Simulation summary

AlBaGe (space group #187), neutral Ge-on-Al antisite defect (Ge(Al)), 24-site supercell, all Δμ = 0 relative to the elemental phases | r²SCAN (remark: doubtful: it includes the strain energy of another functional's geometry) | E_form 0.07 eV
BaTiO3 (space group Pm), neutral O vacancy (next to 1 Ti), 30-atom cell | r²SCAN | net μ_spin per cell 1.951 μ_B | largest atomic spin magnetic moment 0.227 μ_B
NaKTeBr6 (space group #149), neutral Br-site vacancy (V(Br)), 27-site supercell | r²SCAN | net μ_spin per cell 1 μ_B | largest atomic spin magnetic moment 0.399 μ_B
UNI (space group P4/nmm), sheet, 1 layer | rVV10 (remark: doubtful) | DOS within ~0.2 eV of E_F 1.188 states/eV per atom | spin polarization ratio near the Fermi energy 100 %
AlCu2 (space group #141), (001) surface, 5.6 Å thin film | r²SCAN | DOS within ~0.2 eV of E_F 0.398 states/eV per atom
Pt3W (space group #59) | MS-PBEl | DOS within ~0.2 eV of E_F 0.604 states/eV per atom
BaNi3P2 (space group C2/m) | PBEsol | lowest optical phonon frequency at Γ (imaginary shown as negative) 79.32 1/cm
Cs5KBi2 (space group P-6m2), Rb substituting for K, 1 in 4 | r²SCAN | length of lattice vector a 6.595 angstrom | cell length c 12.04 angstrom | mean distance between the dopant and its 3 nearest neighbours 3.859 angstrom | relative change in volume per atom 0.546 %
Mg2STe (space group #122) | HSE06 | bulk modulus 48 GPa
In5N3P2 (space group R3m), (11-20) surface, 5.6 Å film | PET-OMat-S (machine-learned potential) | surface energy γ 0.69 J/m^2
InK4Br5 (space group #87), (001) surface, 13.1 Å thin film | HSE06 | ionization potential 5.50 eV
MoHfTi2C4 (space group #12) | PET-OMAD-S (machine-learned potential) | cell volume per atom 10.5 Å^3/atom